First-principles data

When β-tin nitride is calculated with PBE (remark: doubtful: it includes the strain energy of another functional's geometry), the formation enthalpy is 0.5 eV per atom.
When Hf3Ti3Cr2N8 (Immm) is calculated with r²SCAN, the formation enthalpy is -1.7 eV per atom.
We ran r2SCAN+rVV10 on TaNbW₂Se₇Te (Cm) (remark: doubtful: it includes the strain energy of another functional's geometry) and found that its formation enthalpy is -0.7 eV per atom.
When the zirconium cobalt germanide ZrCo₆Ge₆ (P6/mmm) is calculated with r²SCAN (remark: doubtful: it includes the strain energy of another functional's geometry), the formation enthalpy is -0.2 eV per atom.